First-principles data

1. antipolar o-HfO2 (Pbca) with 6.25% of cation sites occupied by Y and 6.25% by Nb, zero external stress, random alloy modelled by one Hf28Y2Nb2O64 SQS: r²SCAN+rVV10 (remark: not checked against measurements) minimum pseudocubic lattice parameter 5.003 Å, intermediate pseudocubic lattice constant 5.060 Å, pseudocubic long-axis length 5.226 Å
2. Ir (No. 225), N(i) defect, N absorbed from N2 gas into its preferred site, coordinated to 4 Ir: RPBE on rescaled r²SCAN geometries (remark: the same calculation in r2SCAN missed its lab check on heats of solution) E_sol (no ZPE) 3.15 eV, solution energy E_sol with r²SCAN ZPE 3.21 eV
3. adsorbed layer of CN on Si-terminated Mo5Si3(110), in-plane cell area 1.01 nm²: r²SCAN+rVV10//rev-vdW-DF2 (remark: not checked against measurements; the surface itself rearranges) mean energy of formation per adspecies at a surface density of 9.9 nm⁻², relative to CH4(g), NH3(g) and H2(g) 3.11 eV, mean energy of formation per adspecies at a surface density of 10.9 nm⁻², relative to CH4(g), NH3(g) and H2(g) 3.22 eV
4. amorphous 5:1:6 indium-gallium-zinc oxide, O atom (bonded to 2 In and 2 Zn; 3.01 Å from the defect) at an O vacancy holding two H (charge 0; as two H on metals; the missing O was bonded to 1 In, 1 Ga and 1 Zn; nearest metals Zn at 1.9 Å, Ga at 1.9 Å, In at 2.3 Å, Zn at 3.4 Å and Zn at 3.5 Å): r2SCAN (remark: not checked against measurements; a learned potential made the glass; with the core hole its sign may differ) ΔEB(O 1s, initial state) with respect to the pristine-film O average 0.13 eV, initial-state contribution to the O 1s binding energy shift, referenced to the same atom with no defect present -0.05 eV
5. gas-phase reaction Zr(CH3O)(MeCp)2(CH3) → Zr(CH3O)(MeCp)2 + CH3: optB88-vdW//PBE0-D3(BJ) (remark: not checked against measurements) heat of reaction, ΔH, at 298 K 246.7 kJ mol⁻¹
6. unsupported 8-cation-layer (110) slab cleaved from ferroelectric o-HfO2 (Pca21), polar axis ∥ c, uncapped, with in-plane lattice relaxation, areas quoted as cut: one-shot HSE06 on r²SCAN+rVV10 orbitals and geometries (remark: not checked against measurements; the k-mesh can miss a band edge) energy from the valence band maximum to the vacuum level (average of both surfaces) 6.72 eV, Eea averaged over the two sides 1.38 eV, theoretical band gap Eg (counting any surface states) 5.34 eV
7. gaseous Mo(NtBu)H⁻, triplet, anion of: (tert-butylimido)hydridomolybdenum: r²SCAN-D4//ωB97X-D3(BJ) (remark: the singlet is spin-contaminated, so the true gap is probably about twice this; a ground state's spin is unsure) ΔE_elec(singlet − triplet) 0.13 eV
8. amorphous-phase Si4O5N2, one Cl2 molecule, most stable site in a single supercell, center 2.55 Å from the nearest unperturbed host atom, shortest guest–host distance d(Cl–O) = 2.80 Å: r²SCAN on r²SCAN+rVV10 geometries (remark: not checked against measurements; a learned potential made the glass; for the intact gas, which may also react with the glass) binding energy of the dissolved species in the host (free gas as zero, negative if bound) 0.55 eV